Mo3Al (space group Pm-3n), C at a vacancy trap on the Mo sublattice
functional: RPBE on rescaled r2SCAN geometries
remark: not checked against measurements
log10 of the vacancy concentration per host atom required to trap 50% of the C at 100 °C: -22.3
log10 of the vacancy concentration per host atom required to trap 50% of the C at 400 °C: -12.7
log10 of the vacancy concentration per host atom required to trap 50% of the C at 800 °C: -8.3

an adlayer of cod on Rh(100), 1.82 nm² cell, cod: 1,5-cyclooctadiene
functional: optB88-vdW//rev-vdW-DF2
remark: not checked against measurements; a forced packing, past saturation
mean energy of adsorption per adsorbed species at 4.4 nm⁻² (more negative = stronger binding, zero = unbound): -0.39 eV
mean energy of adsorption per adsorbed species at 5.0 nm⁻² (more negative = stronger binding, zero = unbound): 0.80 eV

In-Ga-Zn oxide (amorphous, 1:3:6 metal atomic ratio), Zn atom (bonded to 4 O; 3.26 Å from the defect) at interstitial H (charge -1; as H on metal; nearest metals Zn at 1.7 Å, Zn at 1.7 Å, Zn at 3.1 Å, Zn at 3.1 Å and Zn at 3.3 Å)
functional: DFT-r2SCAN
remark: such values missed their lab check; a learned potential made the glass; usually not the lowest form at this charge
⁶⁷Zn NMR quadrupolar coupling parameter C_Q: 16.7 MHz
electric field gradient asymmetry parameter: 0.43

bare wurtzite ZnO(10-10), ordered monolayer of the phosphonic acid C10H6F17O3P (R-PO(OH)2 → RPO3H* + H*, R = 1H,1H,2H,2H-perfluorodecyl, H* on a surface anion), 1.99 molecules per nm², 1 per cell
functional: optB88-vdW on rev-vdW-DF2 geometries
remark: not checked against measurements
energy of reaction per attached molecule starting from the unfunctionalised substrate and the gas (negative if downhill): -4.38 eV

SnSe2-supported SnSSe layer (Se-Sn-S bottom to top) in AbC AbC registry, stacking notation starts at the bottom, capitals mark anions, common in-plane lattice imposed on the layers
functional: optB86b-vdW
remark: not checked against measurements; sensitive to the choice of valence shells
interlayer spacing d (between the facing atomic planes): 2.963 Å

Nb on Hf's site near the interface of monoclinic HfO2(001) on amorphous SiO2, 1.0 Å into the monoclinic HfO2 from interface 2, at a site bonded to 7 O, Fermi level at the VBM of monoclinic HfO2, against bcc Nb and hcp Hf
functional: DFT-HSE06
remark: one site in one model; a hybrid's energy for a metal is a doubtful reference; not checked against measurements
formation energy of the defect with charge q = +1: -0.78 eV
formation energy of the defect with charge q = 0: 3.36 eV
formation energy of the defect with charge q = -1: 8.48 eV

clean (-111) face of ZrO2 in the monoclinic phase, Cl atom (bonded to Al) of intact adsorbed AlCl3, 0.75 nm⁻² coverage
functional: r2SCAN ΔSCF on r2SCAN+rVV10 geometries
remark: its lab check passed, but had no case like this; at best metastable, as a reacted form is lower
Cl 2p3/2 BE (vs. E_vac of the adsorbate-free surface, one-point calibration to experiment): 204.01 eV

β-Si3N4(0001) with 6.0 NH2 and 6.0 NH per nm², etch step (*N)2(*NH)SiH + HF(g) → (*N)2SiHF···*NH2 (HF adding across the Si-N back bond (to *NH)), 1.50 nm² cell
functional: HSE06-D3(BJ)//r2SCAN+rVV10
remark: not checked against measurements
ΔE_ads prior to reaction (< 0 when bound): -0.73 eV

oxygen interstitial near the heterointerface of an amorphous Al2O3 film on amorphous InGa3Zn2O8, interface 1, 3.6 Å into a-Al2O3, charge +1: bonded to 1 Al + 1 O, charge -2: bonded to 4 Al, E_F at VBM of a-InGa3Zn2O8, against gas-phase O2 molecules
functional: DFT-r2SCAN
remark: one site in one model; not checked against measurements
formation energy of the defect with charge q = +1: 0.95 eV
formation energy of the defect with charge q = 0: 1.04 eV
formation energy of the defect with charge q = -1: 2.16 eV
formation energy of the defect with charge q = -2: 3.59 eV

the reaction CH3C(O)2CHC(C)O* → CH3C(O)2CHCO* + C* on Ir(100)
functional: optB88-vdW//rev-vdW-DF2
remark: the same calculation in rev-vdW-DF2 missed its lab check
E_TS − E_IS, with the adsorbed reactant as initial state: 1.03 eV

amorphous Si3N4 with one added Nb atom, total cell charge 0, mean over cells of the lowest-energy site
functional: r2SCAN+rVV10 on r2SCAN geometries
remark: not checked against measurements; a learned potential made the glass; the guest binds to a flaw of the glass in some cells
solution energy with respect to elemental bulk Nb: 1.11 eV
solution energy relative to a free Nb atom: -5.65 eV

titanium trialuminide (TiAl3) (space group I4/mmm), D0₂₂, uniaxial tension along [110], other stresses relaxed
functional: DFT-r2SCAN
remark: run without spin, though a magnetic state lies lower at the highest stress
d(Ti–Al) of the most stretched bond at tensile strain ε = 0%: 2.702 Å
d(Ti–Al) of the most stretched bond at tensile strain ε = 1%: 2.729 Å
d(Ti–Al) of the most stretched bond at tensile strain ε = 2.5%: 2.769 Å
d(Ti–Al) of the most stretched bond at tensile strain ε = 5%: 2.837 Å
d(Ti–Al) of the most stretched bond at tensile strain ε = 7.5%: 2.905 Å
d(Ti–Al) of the most stretched bond at tensile strain ε = 10%: 2.972 Å

bare Ru(0001), band of the symmetric N-C stretch of CH3 bonded to N (one mode per cell) at the reacting site before the step NMe2* → NMe* + CH3* (earlier: NMe2 is adsorbed alone), 1.0 nm² cell
functional: rev-vdW-DF2
remark: such values missed their lab check in r2SCAN+rVV10
band position (harmonic approximation): 900 1/cm

In-Ga-Zn oxide (amorphous, 3:2:1 metal atomic ratio), O atom (bonded to 2 In, 1 Ga and 1 Zn; 2.89 Å from the defect) at an O vacancy (charge +2; the missing O was bonded to 3 In and 1 Zn; nearest metals In at 2.3 Å, In at 2.3 Å, Zn at 2.5 Å, In at 2.5 Å and Ga at 3.4 Å)
functional: LAK on r2SCAN geometries
remark: such values missed their lab check; a learned potential made the glass; includes a lasting rearrangement of the glass
¹⁷O quadrupolar coupling constant C_Q: 2.91 MHz

titanium carbide (TiC) (space group Fm-3m), S at a vacancy trap on the C sublattice, S coordination: 6 Ti, incl. E_f(V_C) vs. elemental C, S source: H2S, H2 released
functional: DFT-r2SCAN
remark: not checked against measurements
dissolution energy neglecting zero-point vibrations: -0.07 eV
heat of solution with zero-point correction: -0.13 eV

rearranged amorphous Al2O3 with OH, then modified by adding 5.4 HF per nm², recoil ejection of H2O from the surface, 0 K, 1.11 nm² cell, kick of H2O as one unit along the outward surface normal, not covalently bound, O 0.96 Å beneath the topmost atom
functional: RPBE on r2SCAN geometries
remark: not checked against measurements; a learned potential made the glass
rigid separation energy of neutral H2O from the surface (no atoms relaxed): 0.78 eV

SiO2/GaN stack with interfaces on the polar GaN faces, N atom (bonded to 1 Si at 1.77 Å and 3 Ga at 1.94 to 2.00 Å; bonded to the added Si; 1.5 Å into the GaN from the interface at the Ga face (0001) of GaN) at a Ga dangling bond (backed by three N) with Si in place of the Ga (charge +1; spin moment 1 μB; 0.8 Å into the GaN from the interface at the Ga face (0001) of GaN) in a stack
functional: PBEsol ΔSCF on HSE06 geometries
remark: atoms' shifts narrowly missed their lab check; one small model of the interface
initial-state N 1s binding energy shift relative to the same atom in the defect-free structure: 0.97 eV
N 1s chemical shift due to final-state effects, relative to the same atom in the defect-free system: 0.01 eV

SiO2(101) (α-cristobalite, 4.9 single silanols/nm²), loss peak (mostly the symmetric C-H stretch of CH3 bonded to Si) in the infrared difference spectrum (after less before, reacting groups only, field normal to the surface, 20 cm-1 line width) of the step O-SiMe3* + InMe3 → O-InMe2* + SiMe4 (earlier: SiMe3(NMe2) binds at O-H and loses NMe2 as HNMe2), cell area 1.6 nm²
functional: r2SCAN+rVV10
remark: such values missed their lab check in r2SCAN+rVV10; the product may have lower forms
band position (harmonic approximation): 3009 1/cm

bare zinc-blende ZnS(110), surface Zn atom (bonded to 3 S, and to Cl of the adsorbate; level with the adsorbate-free surface's top heavy atom) beside reacted SiCl4 (split into Cl3Si (on S and Zn) and Cl (on Zn)), 0.82 nm⁻² coverage
functional: PBEsol ΔSCF on r2SCAN+rVV10 geometries
remark: its lab check passed, but had no case like this; its calibration, in a metal, may not carry over; other products may be lower
Zn 2p3/2 BE (vs. E_vac of the adsorbate-free surface, one-point calibration to experiment): 1027.20 eV

zinc-blende ZnSe (space group F-43m), Cl on Se's site next to N on Se's site, in its lowest form at each charge
functional: DFT-HSE06
remark: not checked against measurements
relaxation volume in charge state 0: -24.4 Å3
min. slope of formation energy vs. (001) biaxial tensile strain across orientational variants of the defect, charge 0: 62 meV/%
biaxial strain coefficient of the defect formation energy ((001) plane, tensile positive), highest value over all orientations, charge state 0: 89 meV/%
minimum ∂E_form/∂ε over orientations, uniaxial tension along [110] with lateral relaxation, charge state 0: 14 meV/%
highest slope of formation energy vs. tensile strain among defect orientations, uniaxial stress along [110], charge 0: 52 meV/%

gaseous As(tBu)Cl2, name: (tert-butyl)dichloroarsine
functional: binary-encounter-Bethe (BEB) theory on G0W0 levels//ωB97X-D3(BJ)
remark: not checked against measurements
total cross section for ionization by electron impact at 10 eV: 0.0816 Å²
total cross section for ionization by electron impact at 12 eV: 0.631 Å²
total cross section for ionization by electron impact at 15 eV: 3.20 Å²
total cross section for ionization by electron impact at 20 eV: 8.51 Å²
total cross section for ionization by electron impact at 30 eV: 15.9 Å²
total cross section for ionization by electron impact at 50 eV: 21.5 Å²

initially bare Ge(100), with buckled dimers (p(2×2)), then modified (added F: 15.6 per nm²), recoil ejection of GeF3 from the surface, kick along the outward normal to the group GeF3 as a whole, which has 1 Ge-Ge bond to the surface and whose Ge lies 1.12 Å below the highest atom, 1.28 nm² cell at 0 K, one trajectory after a recoil of 3.807 eV
functional: r2SCAN molecular dynamics
maximum substrate atom displacement at the moment of GeF3 escape: 0.94 Å

gas-phase oxidative addition MoHCp(CO)2 + Si2H6 → MoH(SiH3)2Cp(CO)2
functional: PBE0-D3(BJ)//ωB97X-D3(BJ)
remark: the same calculation in ωB97M-V missed its lab check on transition metals' reaction enthalpies
enthalpy change of the reaction at 298 K: -171.2 kJ/mol

Ga-Zn-O in the amorphous phase (Ga:Zn at. ratio 1:5), Zn atom (bonded to 3 O and 1 H; to 4 O without the defect; 1.85 Å from the defect) at an O vacancy holding one H (charge +1; as H on metal; the missing O was bonded to 4 Zn; nearest metals Zn at 1.8 Å, Zn at 1.9 Å, Zn at 2.6 Å, Zn at 2.7 Å and Zn at 3.1 Å)
functional: DFT-r2SCAN
remark: not checked against measurements; a learned potential made the glass; without the cell's charged background, about 0.2 eV higher per unit of positive charge; with the core hole its sign may differ
initial-state zinc 1s core-electron binding energy minus its mean value in the film without defects: 0.62 eV
ΔE_B(Zn 1s, initial state) with respect to the same site in the defect-free cell: 0.48 eV

the reaction Si3H8* → SiH3SiHSiH3* + H* on Ni/Si-terminated NiSi(111) precovered with 1.7 CH2CHCH2 per nm², 1.16 nm² cell
functional: optB88-vdW//rev-vdW-DF2
remark: not checked against measurements
surface reaction energy ΔE, each adsorbate in its own cell: -1.28 eV

solid Hf(C8H16NO)4 (C8H16NO has SMILES CC(C)N=C([O-])C(C)(C)C), molecular crystal, space group Cc, 2 formula units per primitive cell, hypothetical packing copied from the Zr analogue
functional: rev-vdW-DF2
remark: this method missed its lab check on differences between like compounds; probably too high, as the crystal has no thermal expansion or disorder
entropy of sublimation at 298 K and 1 bar: 251 J/(mol K)

5-layer stack of InSe in AbbA BccB AbbA CaaC AbbA stacking, site order: bottom to top, uppercase = anion
functional: rev-vdW-DF2
remark: not checked against measurements
lattice parameter fixed to that of the isolated monolayer: 4.035 Å
electrostatic potential step Δφ across the slab (vacuum above minus below): -2.2 mV
out-of-plane 2D polarisation (positive upwards): -0.019 pC/m

In-Ga-Zn oxide (amorphous, 4:1:1 metal atomic ratio), O atom (bonded to 3 In and 1 Zn; 3.44 Å from the defect) at an O vacancy (charge 0; the missing O was bonded to 4 In; nearest metals In at 1.6 Å, In at 1.9 Å, In at 2.0 Å, In at 2.7 Å and In at 3.6 Å)
functional: LAK on r2SCAN geometries
remark: such values missed their lab check; a learned potential made the glass
¹⁷O quadrupolar coupling constant C_Q: -1.86 MHz

one Sc atom on a substrate-free 1T-HfS2 single layer with an isolated S vacancy in the upper atomic plane of S, adsorption from the upper side, relaxed
functional: r2SCAN+rVV10
remark: the spin state depends on the k-mesh
atomic moment of scandium by Hirshfeld analysis: 0.51 μ_B
total spin moment of the cell: 1 μ_B

Ga-Zn-O in the amorphous phase (Ga:Zn at. ratio 2:1), O atom (neighbours Ga at 1.80 Å (which has 4 O), Ga at 1.85 Å (4 O), Zn at 2.00 Å (4 O); 3.36 Å from the defect) at an O vacancy (charge +2; the missing O was bonded to 2 Ga and 1 Zn; nearest metals Zn at 2.6 Å, Ga at 2.9 Å, Ga at 3.0 Å, Ga at 3.1 Å and Ga at 3.2 Å)
functional: r2SCAN with a full core hole
remark: such values missed their lab check; a learned potential made the glass
defect-induced shift of the same atom's O K-edge onset: 0.07 eV
shift in the center of gravity of the O K-edge absorption relative to the same atom without the defect: -0.03 eV

hydroxylated β-Ga2O3(010), with 5.8 terminal OH and 5.8 bridging OH per nm², O atom (in C5H7O2; bonded to C; accepting 2 H bonds from O) of reacted acetylacetone (enol) (split into C5H7O2 (on Ga) and H (on O)), coverage 0.73 per nm²
functional: r2SCAN ΔSCF on r2SCAN+rVV10 geometries
remark: its lab check passed, but had no case like this; other products may be lower
O 1s BE (vs. E_vac of the adsorbate-free surface, one-point calibration to experiment): 536.82 eV
O 1s core-level shift with respect to the substrate line: 1.08 eV
O 1s BE shift from the substrate line (initial-state part only): 0.53 eV
O 1s core-level shift from the substrate line (final-state part only): 0.55 eV

the gas-phase silylation Ir(acac)(cod) + SiH2Cl2 → Ir(SiHCl2)(cod) + Hacac, Hacac: acetylacetone (enol), acac: acetylacetonate, cod: 1,5-cyclooctadiene
functional: ωB97M-V//ωB97X-D3(BJ)
remark: not checked against measurements; an atom bridges the metal and another atom in the product
enthalpy change of the reaction at 298 K: 104.0 kJ/mol
ΔG_rxn (100 °C, 1 bar): 91.7 kJ/mol
ΔG_rxn (200 °C, 1 bar): 88.6 kJ/mol
ΔG_rxn (300 °C, 1 bar): 85.5 kJ/mol
ΔG_rxn (400 °C, 1 bar): 82.4 kJ/mol